First-principles data

r2SCAN+SOC gives a neutral missing N atom (v_N) (site 3 of 3) in hexagonal ZrNb5N6 (P-6m2) (simulation box of 48 atoms) a mean density of states in a window of roughly ±0.4 eV centred on EF of 0.300 states/eV per atom.